First-principles data

ThCd2 [P6/mmm, No. 191] by r²SCAN => lowest optical phonon frequency at Γ (imaginary shown as negative) 66.55 cm-1
MgZnSeTe [Pmm2, No. 25] by GGA-PBEsol => longest Se–X distance (X = first-shell neighbor) 2.578 angstrom